## HfZr5Au2Ag (No. 42), biaxial ε_∥ = +4.5%, (001) plane
DFT (r2SCAN) results
longest Ag bond length in the first coordination shell: 3.345 angstrom
out-of-plane strain ε_⊥ for the (001) orientation: -6.155 %

## AgAlSSe (No. 9), biaxial ε_∥ = -1.5%, (010) plane
DFT (PBE) results
longest Ag bond length in the first coordination shell: 2.719 angstrom
out-of-plane strain ε_⊥ for the (010) orientation: 1.442 %